Computed values

With RPBE//rev-vdW-DF2, we obtain for BH2Cl(a) → BHCl(a) + H(a) on the Co(0001) facet a reaction barrier measured from the adsorbed reactant of 0.15 eV and an apparent activation energy relative to the gas-phase reactant of -0.97 eV.
With optB88-vdW//rev-vdW-DF2, we obtain for the reaction SiF3CH3* → CH3* + SiF3* on Ru(0001) (remark: the same calculation in rev-vdW-DF2 missed its lab check) a reaction barrier measured from the adsorbed reactant of 0.89 eV and an apparent activation energy relative to the gas-phase reactant of 0.49 eV.
With harmonic transition-state theory on r2SCAN+rVV10//rev-vdW-DF2, we obtain for the RhSi(011) surface process RhCl(PF3)2* + H* → Rh(PF3)2* + HCl* (terminating layer Si, MnP-type crystal, axis order b < a < c) (remark: the same calculation in rev-vdW-DF2 missed its lab check on barriers) a log₁₀(k1/s⁻¹), forward step, per site with θ = 1 for each adsorbed reactant, T = 200 °C of -1.9, a log₁₀(k1/s⁻¹), forward step, per site with θ = 1 for each adsorbed reactant, T = 300 °C of 0.9, a log₁₀(k1/s⁻¹), forward step, per site with θ = 1 for each adsorbed reactant, T = 400 °C of 2.8 and a log10 of the reverse rate constant in s⁻¹ at 300 °C, per site at unit coverages of 7.3.
Calculations on Li_{i} in α-quartz silicon dioxide (P3221) (q = 0, S = 1/2, approximately C1 symmetry) with r2SCAN on HSE06 geometries (remark: this charge is never the stable one; its structure isn't quite that of the measured centre) yield a total spin-up minus spin-down population of the Li atoms of 0.01 electrons, a total spin-up minus spin-down population of the O atoms of 0.45 electrons and a total spin-up minus spin-down population of the Si atoms of 0.55 electrons.
Calculations on the L12 Al3Sc(111) / 2 atomic planes of rock-salt TiN(001) / L12 Al3Sc(111) junction (bottom electrode first and aligned with the top one, 3:10:3 matched surface cells, up to 2.3% strain, close-packed rows parallel) with DFT (r2SCAN) (remark: an idealized interface) yield a net charge per unit area of the bottom Al3Sc from Bader analysis of 0.9 e/nm², a net Bader charge per unit area of the TiN of -1.9 e/nm² and a net Bader charge per area σ_Bader of the upper Al3Sc of 0.9 e/nm².
Calculations on the (F_{O}–N_{O}) defect complex in B4 zinc(II) oxide (charge +1, spin 1/2, about Cs symmetry, nucleus: Zn with 1 N at 1.94 Å and 3 O at 1.98 to 1.99 Å, 1.94 Å from the atom with the most spin) with DD-PBE0 on HSE06 geometries (remark: the isotropic part lacks core polarization) yield an isotropic part of the zinc-67 hyperfine coupling of -23.9 MHz and an axial hyperfine parameter b(⁶⁷Zn) (where A∥ = a + 2b) of -2.40 MHz.
With DFT (r2SCAN), we obtain for an O atom (bonded to 1 Ga and 2 Zn at 1.87 to 2.07 Å) in am-InGaZnO4 (quenched structure 5, no defects) (remark: such values missed their lab check; a learned potential made the glass) a C_Q (e²qQ/h) of ¹⁷O of -4.40 MHz and a η (EFG) of 0.22.
Calculations on polar orthorhombic Hf0.5Zr0.5O2 (space group Pca2_1) with 6.25% of the cations replaced by Al and 6.25% by Ta (stress-free, one SQS (Hf14Zr14Al2Ta2O64), homogeneous switching, polar layers become spacers and spacers become polar) with r2SCAN+rVV10 (remark: not checked against measurements) yield an energy difference between the reversed and initial states at fixed dopant positions of 10.2 meV per formula unit and a ferroelectric polarization Ps along c, half of the total reversal 2P_s of 48.1 μC cm⁻².
With r2SCAN + T-matrix and Boltzmann transport, we obtain for C_{In} in zinc-blende indium(III) phosphide (q = +1, n_def = 1 × 10²⁰ cm⁻³, no scattering by free carriers) (remark: this method missed its lab check on dopants that give free carriers) a κ_lat at 300 K with the defects modeled as pure mass disorder of 33.5 W/m-K.
With HSE06 on r2SCAN geometries, we obtain for an O atom (bonded to 2 In, 1 Ga and 1 Zn; to 1 In and 3 Zn without the defect; 3.54 Å from the defect) at interstitial H (charge -1; as a hydroxyl; nearest metals Ga at 2.3 Å, In at 2.7 Å, In at 2.7 Å, Zn at 3.1 Å and In at 3.2 Å) in amorphous In-Ga-Zn oxide (In:Ga:Zn = 3:1:2) (remark: such values missed their lab check; a learned potential made the glass; metals trap two of the electrons, and in HSE06 such forms are almost never as stable as charge +1; includes a lasting rearrangement of the glass) a C_Q (e²qQ/h) of ¹⁷O of 2.04 MHz.
With rev-vdW-DF2 with HSE06 band edges, we obtain for H on S's site in 1T-HfS2 (P-3m1) (with the pure elements as reservoirs) (remark: not checked against measurements) a formation energy ΔEf with the Fermi level at the center of the bandgap of 2.09 eV and an equilibrium charge state for a mid-gap Fermi level of 1 e.
With rev-vdW-DF2, we obtain for (3-dimethylaminopropyl)dimethylindium adsorbed on bare Cu(111) (associative (non-dissociative) adsorption at 1.14 nm⁻²) (remark: partly dissociated, with a bond stretched by over 18%; at best metastable, as a reacted form is lower in r2SCAN+rVV10) a shortest In(adsorbate)-Cu(surface) bond length of 2.86 angstrom.
With CCSD(T)//ωB97X-D3(BJ), we obtain for the gas-phase dissociative ionization e⁻ + Si(SiMe3)Cl2 → SiCl2⁺ + SiMe3 + 2 e⁻ (remark: not checked against measurements) a 0 K thermochemical threshold energy of 11.39 eV.
Calculations on the isolated neutral Y–Ba diatomic system (head-on approach along the lowest potential curve found, at the stated c.m. energy) with scalar-relativistic CCSD(T) (remark: not checked against measurements) yield an apsis of the collision at 10 eV of 1.938 angstrom, an apsis of the collision at 30 eV of 1.626 angstrom, an apsis of the collision at 100 eV of 1.284 angstrom, an apsis of the collision at 300 eV of 0.982 angstrom, an apsis of the collision at 1000 eV of 0.708 angstrom and an apsis of the collision at 3000 eV of 0.504 angstrom.
With PBE0-D3(BJ)//ωB97X-D3(BJ), we obtain for the gas-phase ion-pair formation e⁻ + GeMe3(OCH2CF3) → GeMe2(OCH2CF3)⁺ + CH3⁻ + e⁻ (remark: not checked against measurements) a 0 K thermochemical threshold energy of 9.86 eV.
With HSE06 at r2SCAN's lattice, we obtain for the (B_{Si}–V_{Si}) defect complex in zinc-blende Si0.5Ge0.5 (an ordered alloy, charge -1, Cs symmetry, local vibrational mode: the highest of 3, mainly a stretch of Ge-B) (remark: another spin is lower in r2SCAN) a harmonic mode frequency ω (64-site supercell, Brillouin zone sampled at one point) of 577 1/cm.
With r2SCAN+rVV10, we obtain for a substrate-free Hf0.5Zr0.5O2 film 4 cation layers thick, cut parallel to the (110) plane of the tetragonal P42/nmc crystal (indices w.r.t. 3.6×3.6×5.2 Å cell, alt. Hf/Zr planes, clean, symmetry locked) (remark: not checked against measurements; keeps its phase only while its symmetry is held) a separation of cation layers 1 and 2 (layer 1 outermost, mean of the two faces) of 2.608 angstrom and a separation of cation layers 2 and 3 (layer 1 outermost, mean of the two faces) of 2.567 angstrom.
Calculations on the etch step (*Si)2(*SiH)Si(NH2) + HF(g) + H2O(g) → (*Si)(*SiH)SiF(NH2) + *SiH + H2O(g) (HF breaking the Si-Si back bond, with H2O as the proton's relay) on (2×1)-reconstructed Si(100) surface with one NH2/H pair on every dimer and all NH2 on the same side of the row (in-plane cell area of 1.18 nm²) with HSE06-D3(BJ)//r2SCAN+rVV10 with a ωB97M-V cluster correction (remark: not checked against measurements; a better way to the gas may need less) yield a desorption energy of the gas-phase product of 0.33 eV.
Calculations on the initial uptake of MoCl5 after the inhibitor aniline (100 Pa; a full layer wherever it stays) on bare Mo(110) versus bare amorphous Al2O3 (precursor at 10 Pa) with transition-state theory on r2SCAN+rVV10 (no better than guessing on published processes) (remark: this method missed its lab check on sticking probabilities; first steps on ideal surfaces, not a film's selectivity; one patch of a glass that a learned potential made; this approach missed its lab check on selectivity; uptake on bare Al2O3 may be too high) yield a log10 of the uptake rate on Mo(110) over that on bare Al2O3 (250 °C) of 0.0.
With DFT (PBEsol), we obtain for rutile-structured TiO2 with Sb-for-Ti and N-for-O substitutions (2 and 2, respectively, per 8-f.u. supercell) (lowest-energy configuration found, relaxed to zero stress, space group Cm, parent rutile axes with a ≤ b) (remark: not checked against measurements; functionals disagree on whether it's polar; the cell is polar, so this may be a frozen ferroelectric's response; undoped rutile TiO2 comes out much too soft; includes local shifts around the defects) a polarization P from ionic displacements and formal charges of 9.3 μC cm⁻².
With optB86b-vdW on r2SCAN geometries, we obtain for vacancy-mediated migration of iron in TiN (titanium mononitride) (Fm-3m) (Ti-substitutional, in a pair with V_Ti, rich limits at Δμi = 0 or zero vacancy formation energy, whichever is reached first, without other compounds) (remark: the same calculation in r2SCAN missed its lab check; diffusion in real samples may be far faster) a diffusion activation energy at the equilibrium vacancy concentration under Ti-rich conditions of 5.55 eV and a diffusion activation energy at the equilibrium vacancy concentration under N-rich conditions of 3.04 eV.
Calculations on the band of the bend of OH bonded to two Al (mixed with the bend of OH bonded to two Al and Hf; the 3rd highest in wavenumber of 4 such; 5 modes per cell) at the reacting site after the step O-H* + O-HfCl3* → (O)2HfCl2* + HCl (earlier: HfCl4 binds at O-H and loses Cl as HCl) on hydroxylated α-Al2O3(0001) (15.3 bridging OH/nm²) (simulation cell of 1.4 nm²) with DFT (PBEsol) (remark: not checked against measurements; the product may have lower forms; less sure, as it couples to atoms that were held) yield an IR intensity per cell from the dynamic dipole normal to the surface of 57 km/mol.
With LAK on r2SCAN geometries, we obtain for an In atom (neighbours O at 2.01, 2.14, 2.20 and 2.22 Å; H at 1.85 Å; nearest metal Ga at 2.86 Å; 1.85 Å from the defect) at an O vacancy holding one H (charge +1; as H on metal; the missing O was bonded to 3 In and 1 Ga; nearest metals In at 1.9 Å, In at 2.2 Å, In at 2.6 Å, Ga at 2.7 Å and In at 3.8 Å) in In-Ga-Zn oxide (amorphous, 3:2:1 metal atomic ratio) (remark: such values missed their lab check, which had only other elements; a learned potential made the glass) a QCC C_Q for In-115 of 142 MHz and a η (EFG) of 0.60.
Calculations on scission of SiH2* into SiH* and H* on the (011) face of IrSi terminated by Si (axes b < a < c) with rev-vdW-DF2 (remark: not checked against measurements) yield an energy of reaction with all species adsorbed separately of 0.03 eV.
With rev-vdW-DF2//r2SCAN+rVV10, we obtain for the reaction Hf(NMe2)4 → C8H23HfN4* + H* (by C-H scission, on the surface's metal atoms; Hf(NMe2)4 = tetrakis(dimethylamido)hafnium) on O-precovered Mo(110) (θ = 0.5 ML, threefold hollows, 2×1 structure) (supercell area of 1.12 nm²) (remark: r2SCAN+rVV10 missed its lab check on barriers; a lower path may exist; crowded by its periodic images; other bonds change too; the adsorbed molecule has a nearly broken bond) an ETS − EIS, with the adsorbed state as initial state (IS) of 0.74 eV.
Calculations on halite-type GaN with scandium replacing 25% of the host cations (zero external stress, random alloy modelled by one Ga36Sc12N48 SQS) with HSE06 on r2SCAN+rVV10 geometries (remark: not checked against measurements) yield a valence band top measured from that of the wurtzite phase, using anion alignment of 0.55 eV and a LUMO level relative to the wurtzite phase's LUMO, aligned at the anions of -0.36 eV.
Calculations on the I1 stacking fault on (0001) in CdS (cadmium(II) sulfide) (P63mc) (3% out-of-plane compression, with work against the resulting constant stress counted in the energy) with HSE06 on r2SCAN geometries yield an electron potential-energy step across the fault, towards the cation face of -0.058 eV.
With HSE06 + Boltzmann transport with a constant relaxation time, we obtain for SrZn11 (I41/amd) (crystal structure from r2SCAN) (remark: the same calculation in r2SCAN missed its lab check on Hall coefficients for a constant mean free path; the mean Hall coefficient's sign depends on the scattering that is assumed) a normal Hall coefficient at 295 K (low field along a, negative for n-type conduction) of -1.51 ×10⁻¹⁰ m³/C, an ordinary weak-field Hall coefficient at 295 K with the field along the c axis (negative for electron-like carriers) of -0.898 ×10⁻¹⁰ m³/C and a directional mean of the ordinary Hall coefficient for ωcτ ≪ 1 at 295 K (RH < 0 for electrons) of -1.31 ×10⁻¹⁰ m³/C.
Calculations on the hcp Ru(0001) / 4 atomic planes of fcc Al(111) / hcp Ru(0001) junction (bottom → top, ε_max = 2.8%, close-packed rows ∥) with r2SCAN + Landauer transport (remark: this method missed its lab check on sharp joins of pure metals; an idealized interface) yield a RA product of 1.59 fΩ m², a 1 − T̄ (T̄ = mean electron transmission probability) of 72.7 % and a Landauer conductance divided by cross-sectional area of 0.4565 ×10¹⁵ S/m².
With HISS, we obtain for V_{N} in beta-trisilicon tetranitride (N site type: 3 × Si at mean 1.74 Å, spin polarization 1 μB at q = 0 and 0 μB at q = -1, metastable minimum used for q = 0) (remark: such values missed their lab check) a luminescence band width at 0 K for capture of an electron by the defect with charge 0 of 0.62 eV and a spectral width of the emission at T = 0 K (h⁺ capture, initial q = -1) of 0.63 eV.
With ωB97M-V/SMD//B3LYP-D4, we obtain for the first transition state in the aqueous cleavage of the Si-O bond of Si(OH)2-O in the ring Si(OH)2O(Si(OH)2O)3 (a cluster model of SiO2) by F⁻ (3 further explicit waters, etchant at 1 mol/L, associative path; at this point: Si-F forms) a Wiberg bond order between the central Si and the leaving O of 0.69, an IAO charge on the central Si atom of 1.92 e, a net atomic charge of the leaving O from IAO population analysis of -1.02 e and a Wiberg bond index (WBI) for the incipient Si–F bond of 0.24.
With RPBE//rev-vdW-DF2, we obtain for C2H2 adsorbed on Rh(111) already carrying 11.9 O adatoms per square nanometre (A = 1.01 nm²) (remark: the same calculation in rev-vdW-DF2 missed its lab check on clean surfaces; the layer rearranges into a higher form than its reference, and a lower one may exist) a chemisorption or physisorption energy (negative if bound) of -0.71 eV and an E_ads − E_ads(clean surface), positive if weaker of 1.39 eV.